Within r²SCAN, K3SrGa (P-3m1) is found to have an energy of formation of -0.2 eV per atom.

TlAu(CN)4 (C2/m) was studied in r²SCAN, where its energy of formation equals 0.5 eV per atom.

SrAl2O4 (I422, tetragonal) was studied in r²SCAN, where its energy of formation equals -3.1 eV per atom. In experiments on SrAl2O4 (SOL-A), the formation enthalpy is -559.4 kcal/mol (298 K).

Within r²SCAN, LaInBi2 (Cmcm, orthorhombic) is found to have an energy of formation of -0.7 eV per atom.

Within r²SCAN, Ti2MoAl (Fm-3m) is found to have an energy of formation of -0.4 eV per atom.

Ca2Hg (Pnma, orthorhombic) was studied in r²SCAN, where its energy of formation equals -0.4 eV per atom. Experiment gives Ca2Hg (Pnma) a formation enthalpy of -120 kJ/mol (298 K, Knudsen effusion mass spectrometry).

Within r2SCAN+rVV10, alpha-GeSe (Pnma) is found to have an energy of formation of -0.2 eV per atom. Measurements on it find a formation enthalpy of -50.3 kJ/mol (298.15 K).

Within r²SCAN, Y3Al4C5 (P63/mmc) is found to have an energy of formation of -0.5 eV per atom.

Within r2SCAN+rVV10, GeH2·NH3·H2O (P21/c, monoclinic) is found to have an energy of formation of -0.4 eV per atom.

Sr4Re7O28Br (P2, monoclinic) (spin-paired calculation) was studied in r²SCAN, where its energy of formation equals -2.2 eV per atom.

NiAlSi2 (P3m1) was studied in r²SCAN, where its energy of formation equals -0.4 eV per atom.

Within r²SCAN, ZnNi(CN)4 (P4/nmm, tetragonal) is found to have an energy of formation of 0.2 eV per atom.